Simulation summary

When a Zn atom (in C2H5Zn; bonded to C, and to N of the surface) of the adsorbed product of the step ZnEt2 → ZnEt* + Et* on bare AlN(10-10) (coverage 1.08 per nm²) is calculated with PBEsol ΔSCF on r²SCAN+rVV10 geometries (remark: its lab check passed, but had no case like this; its calibration, in a metal, may not carry over; the product may have lower forms), the EB(Zn 2p3/2) (adsorbate-free surface E_vac = 0, calibrated to one experimental line) is 1027.44 eV.